Simulation summary

r2SCAN gives the (110) face of Mn-Fe-Pt-Ni compound MnFe$_{3}$PtNi$_{3}$ [P4mm] (film 5.5 angstroms in thickness) a WF of 4.64 eV.

r2SCAN gives the (100) face of Sr-Cu-Zn compound Sr$_{2}$Cu$_{2}$Zn [Immm] (film 8.5 angstroms in thickness) a WF of 2.57 eV.

r2SCAN predicts that the (010) surface of CaNi2In2 [C2/m] (7.9 Å film) has a WF of 3.80 eV.

HISS predicts that a 2D form of Ti$_{2}$ZrMoTe$_{8}$ (titanium zirconium molybdenum telluride) [P2/m] (2 layers thick) (remark: not the ground state; doubtful: this k-mesh is coarse for a metal) has a WF of 5.23 eV.

LDA gives the (100) face of Ir-Co-Pt compound Ir$_{2}$Co$_{4}$Pt [Imm2] (film 5.2 angstroms in thickness) a WF of 4.81 eV.

r2SCAN gives the (110) surface of Au3Cu [Pmmm] (4.1 Å film) a WF of 5.24 eV.

r2SCAN gives a (0001)-oriented C40 niobium disilicide surface (film 13.1 angstroms in thickness) a WF of 4.04 eV. Experiment gives NbSi2 (P6222) a work function of 4.2 eV.

r2SCAN+D3(BJ)-ATM gives the (101) face of Sr$_{2}$YCu$_{3}$O$_{6}$ (strontium yttrium copper oxide) [P4/mmm] (film 10.7 angstroms in thickness) a WF of 3.51 eV.

PBEsol predicts that the (110) face of La-Pt-Au compound La$_{8}$PtAu$_{2}$ [C2/m] (film 10.0 angstroms in thickness) has a WF of 2.84 eV.

r2SCAN+SOC gives the (001) face of Hf$_{4}$TaN$_{4}$ (hafnium tantalum nitride) [I4/m] (film 6.8 angstroms in thickness) a WF of 3.02 eV.

SOGGA predicts that a (010)-oriented Sc$_{3}$GeTe$_{2}$ surface [C2/c] (film 6.0 angstroms in thickness) has a WF of 3.63 eV.

r2SCAN+SOC gives the (100) surface of BaCa [P4/nmm] (9.3 Å film) a WF of 2.49 eV.

r2SCAN+rVV10 predicts that the (100) surface of HfMn2P2 [I4/mmm] (3.8 Å film) has a WF of 4.48 eV.

r2SCAN+SOC gives the (110) face of Ta-Au compound TaAu$_{5}$ [P4/mmm] (film 8.2 angstroms in thickness) a WF of 4.87 eV.

r2SCAN+D3(BJ)+SOC gives the (001) surface of LaRhSi [P213] (12.7 Å film) a WF of 3.24 eV.

optB86b-vdW predicts that the (100) face of YNi$_{4}$Sb$_{2}$ (yttrium nickel antimonide) [P4$_{2}$/mnm] (film 11.1 angstroms in thickness) (remark: doubtful: the cells may differ in a second way, such as a distortion that only some of them made, so their differences needn't come from the stated change) has a WF of 4.16 eV.

LDA predicts that the (101) face of Ti-Cr compound Ti$_{2}$Cr [I4/mmm] (film 8.7 angstroms in thickness) has a WF of 3.45 eV.

WC predicts that the (100) face of Zr-Au-Al compound Zr$_{2}$AuAl$_{2}$ [P4/mbm] (film 13.1 angstroms in thickness) has a WF of 3.46 eV.

LDA gives the (100) surface of ScIrGa [Pnma] (9.5 Å film) a WF of 3.04 eV.

HISS+SOC predicts that the (001) surface of AgS2 [Pa-3] (12.2 Å film) has a WF of 5.81 eV.

vdW-DF3-opt2 gives a thin film exposing the (10$\bar{1}$0) face of Hf-Zn-Sn compound Hf$_{6}$ZnSn$_{2}$ (around 13 Å in thickness, indices relative to the ordered structure's axes) a WF of 4.31 eV.

HSE06 predicts that a thin film exposing the (010) face of Ca-Au-Zn compound CaAuZn$_{2}$ (roughly 10 angstroms thick, using the ordered phase's crystallographic axes, outermost calcium atoms replaced by magnesium) has a WF of 3.71 eV.

HSE06 gives a thin film exposing the (100) face of Ir-Cu-Zn-Ga compound IrCuZnGa (with a thickness of about 10 Å) a WF of 4.46 eV.

LDA predicts that the (010) face of Ca-Rh-Zn compound CaRhZn [Pnma] (film 6.6 angstroms in thickness) has a WF of 2.70 eV.

v2-sregTM predicts that the (010) surface of Pd2Au3Sn2 [C2/m] (3.5 Å film) has a WF of 4.62 eV.

r2SCAN predicts that a thin film exposing the (100) face of Ta-V-Mo compound TaVMo (around 8 Å in thickness, indices relative to the ordered structure's axes) has a WF of 3.88 eV.

PBEsol predicts that the (001) face of Ti-Al compound TiAl$_{12}$ [Im$\bar{3}$] (film 3.8 angstroms in thickness) has a WF of 4.21 eV.

PBEsol predicts that the (100) face of VRu$_{4}$Ge$_{3}$ (vanadium ruthenium germanide) [I4/mmm] (film 6.3 angstroms in thickness) has a WF of 4.80 eV.

r2SCAN predicts that the (001) face of Mn-Co compound MnCo$_{8}$ [I4/mmm] (film 3.5 angstroms in thickness) has a WF of 4.35 eV.

r2SCAN predicts that the (110) surface of InSn [I41/amd] (8.6 Å film) has a WF of 3.90 eV.

HSE06 gives the (110) face of Ta-W compound Ta$_{2}$W$_{3}$ [P4/mmm] (film 9.0 angstroms in thickness) a WF of 4.82 eV.

PBEsol predicts that the (0001) face of Ti$_{6}$Bi$_{2}$N (titanium bismuth nitride) [P$\bar{3}$m1] (film 19.2 angstroms in thickness) has a WF of 4.01 eV.